Computed values

1. Ba2YInAg2S2Se4 in C2/m: MS0 (remark: doubtful: it includes the strain energy of another functional's geometry) energy of mixing from BaYAgSSe2 and BaInAgSSe2 in the Cmcm structure 1.176 meV/atom